Calculated properties

Q: What does DFT-PBEsol give for ordered Rb0.5K0.5TlAg2Te2 (space group C2/m)?
A: The V/N is 30.2 Å³/atom.